Computed values

compound  space group  case  expt.  functional  result
GeBi2Sb2Se7  P-3m1  -  -  r2SCAN+rVV10  calculated density 6.587 g/cc; avg. NN distance rNN 2.839 Å; a-axis length 4.064 Å; cell length c 22.68 Å; mean radius of the first coordination shell around the selenium site 2.905 Å
Kr  Im-3m, no. 229  -  Kr (fcc, Fm-3m): density = 3.09 g/cm³  HSE06+D3  calculated density 2.505 g/cc; avg. NN distance rNN 4.163 Å; a-axis length 4.807 Å; minimum Kr–neighbor distance d_min 4.163 Å
Li3Y3AgCuZn  P-6, no. 174  -  -  r²SCAN  calculated density 4.513 g/cc; avg. NN distance rNN 2.817 Å; a-axis length 7.173 Å; cell length c 4.331 Å; ⟨d⟩ from the Li site to its 12 NNs 3.082 Å
NiPtRu6  P4/nmm, no. 129  -  -  r²SCAN  calculated density 13.27 g/cc; avg. NN distance rNN 2.631 Å; a-axis length 3.769 Å; cell length c 15.16 Å; ⟨d⟩ from the Ru site to its 12 NNs 2.670 Å
SrCaS2O8  R-3  -  -  r²SCAN  calculated density 3.443 g/cc; avg. NN distance rNN 1.659 Å; a-axis length 4.959 Å; cell length c 21.73 Å; ⟨d⟩ from the Ca site to its 6 NNs 2.376 Å
Ru2CoNiAl4  Immm, no. 71  -  -  r²SCAN  calculated density 7.150 g/cc; avg. NN distance rNN 2.501 Å; a-axis length 5.791 Å; lattice constant b 5.844 Å; cell length c 11.74 Å
CaAg2AlSe4  I222, no. 23  -  -  GGA-PBEsol  calculated density 5.403 g/cc; avg. NN distance rNN 2.521 Å; a-axis length 7.055 Å; lattice constant b 7.089 Å; cell length c 7.357 Å; ⟨d⟩ from the Ca site to its 8 NNs 3.179 Å
Ag12In3Bi  Im-3m  -2.4% uniaxial strain along [001]  -  r²SCAN  calculated density 10.13 g/cc; avg. NN distance rNN 2.931 Å; shortest bond length from In to its first coordination sphere 2.918 Å; largest In–ligand distance in the first coordination shell 3.028 Å; mean transverse strain ε_trans 1.229 %